| crystal | symmetry | system | theory | remark | result |
|---|---|---|---|---|---|
| Pt | Fm-3m | -1.2% biaxial strain in the (001) plane | MACE-MPA-0 (machine-learned potential) | - | elastic strain energy 2.558 meV/atom; half-trace of the in-plane stress tensor (compression negative) -2.281 GPa |
| B3 beryllium telluride | - | biaxially strained by +0.8% in the (001) plane | LAK | - | elastic strain energy 1.038 meV/atom; half-trace of the in-plane stress tensor (compression negative) 0.878 GPa |
| ScInGaN3 | P3m1 | +1.5% biaxial strain in the (0001) plane | BLYP | - | elastic strain energy 6.387 meV/atom; half-trace of the in-plane stress tensor (compression negative) 5.451 GPa |
| NiSi$_{3}$P$_{4}$ | I$\bar{4}$2m | biaxially strained by -1.5% in the (001) plane | GGA-PBEsol | - | elastic strain energy 4.398 meV/atom; half-trace of the in-plane stress tensor (compression negative) -2.728 GPa |
| tetragonal perovskite lead titanate | - | biaxially strained by +1.6% in the (001) plane | SevenNet-0 (machine-learned potential) | doubtful: it relaxed to a cell whose proportions differ from the given one's by over 8% | elastic strain energy 2.995 meV/atom; half-trace of the in-plane stress tensor (compression negative) 2.032 GPa |
| CaF2-type platinum dialuminide | - | biaxially strained by +4.5% in the (110) plane | PET-OMAD-S (machine-learned potential) | - | elastic strain energy 26.78 meV/atom; half-trace of the in-plane stress tensor (compression negative) 3.840 GPa |
| stishovite (silica) | - | uniaxially strained by +1% along [100] | RPBE+D3 | - | elastic strain energy 0.651 meV/atom; longitudinal stress in uniaxial tension (+) or compression (−) 2.923 GPa |
| cubic BaF2 | Fm-3m | -1.2% uniaxial strain along [001] | WC | - | elastic strain energy 0.588 meV/atom; longitudinal stress in uniaxial tension (+) or compression (−) -0.796 GPa |
| hexagonal diamond Si | P63/mmc | -3% biaxial strain in the (10-10) plane | GGA-PBE | - | elastic strain energy 24.98 meV/atom; half-trace of the in-plane stress tensor (compression negative) -6.670 GPa |
| periclase (magnesium oxide) | - | uniaxially strained by +0.8% along [001] | rigid-ion Morse (force field) | - | elastic strain energy 0.440 meV/atom; longitudinal stress in uniaxial tension (+) or compression (−) 1.824 GPa |
| 2H-silicon carbide | - | biaxially strained by +1.6% in the (0001) plane | Tersoff (force field) | - | elastic strain energy 9.486 meV/atom; half-trace of the in-plane stress tensor (compression negative) 8.906 GPa |
| MgZn$_{2}$O$_{3}$ | I4/mmm | uniaxial ε_[001] = -2.25%, ε$_{⊥}$ = 0 | MS2 | - | elastic strain energy 4.027 meV/atom; longitudinal stress in uniaxial tension (+) or compression (−) -7.096 GPa |
| zincblende zinc telluride | - | biaxially strained by +3% in the (001) plane | GGA-PBE | - | elastic strain energy 9.191 meV/atom; half-trace of the in-plane stress tensor (compression negative) 1.656 GPa |
| KO3Br | R3m | +3.6% biaxial strain in the (0001) plane, other dimensions held | GGA-PBEsol | - | elastic strain energy 6.147 meV/atom; half-trace of the in-plane stress tensor (compression negative) 1.736 GPa |
| antifluorite sodium sulfide | Fm$\bar{3}$m | biaxially strained by +3% in the (110) plane | MACE-MPA-0 (machine-learned potential) | - | elastic strain energy 8.205 meV/atom; half-trace of the in-plane stress tensor (compression negative) 1.762 GPa |
| ordered Ge$_{0.75}$Si$_{0.25}$ | P$\bar{4}$m2 | biaxially strained by +1.5% in the (001) plane | GGA-PBE | - | elastic strain energy 4.068 meV/atom; half-trace of the in-plane stress tensor (compression negative) 1.838 GPa |
| InBN$_{2}$ | P$\bar{4}$m2 | (001)-plane biaxial strain: -3%, cell clamped out of plane | PBE+D3 | - | elastic strain energy 28.62 meV/atom; half-trace of the in-plane stress tensor (compression negative) -15.81 GPa |
| w-boron nitride | P6$_{3}$mc | under +1.5% shear between [1$\bar{1}$00] and [0001] | GFN1-xTB (tight binding) | - | elastic strain energy 1.280 meV/atom; τ 4.626 GPa |
| tetragonal YC2 | I4/mmm | -1% uniaxial strain along [001] | PET-OMat-S (machine-learned potential) | - | elastic strain energy 1.826 meV/atom; longitudinal stress in uniaxial tension (+) or compression (−) -4.479 GPa |
| barium nitride hydride | R$\bar{3}$m | biaxially strained by +1% in the (0001) plane | GGA-PBE | - | elastic strain energy 1.065 meV/atom; half-trace of the in-plane stress tensor (compression negative) 0.803 GPa |
| CaF2-type PtGa$_{2}$ | - | biaxially strained by -2% in the (110) plane | PET-MAD-S 1.6 (machine-learned potential) | - | elastic strain energy 3.613 meV/atom; half-trace of the in-plane stress tensor (compression negative) -2.003 GPa |
| InAl2N3 | I-4m2 | -1.5% biaxial strain in the (001) plane | GGA-PBEsol | - | elastic strain energy 3.712 meV/atom; half-trace of the in-plane stress tensor (compression negative) -3.342 GPa |
| antifluorite sodium selenide | - | uniaxially strained by +3% along [001] | LDA | - | elastic strain energy 2.485 meV/atom; longitudinal stress in uniaxial tension (+) or compression (−) 1.253 GPa |
| fcc silver | - | biaxially strained by -3% in the (001) plane | GGA-PBEsol | doubtful | elastic strain energy 9.644 meV/atom |